Q: What does HSE06 give for Au on Si's site next to N on Si's site in diamond cubic Si in Fd-3m (charge +1, spin 1/2, about C1 symmetry, nucleus: Si with 4 Si at 2.32 to 2.36 Å, 6.09 Å from the atom with the most spin) (remark: the isotropic part lacks core polarization)?
A: The isotropic ²⁹Si hyperfine coupling a is -10.7 MHz and the axial ²⁹Si hyperfine coupling b (A∥ = a + 2b) is -4.85 MHz.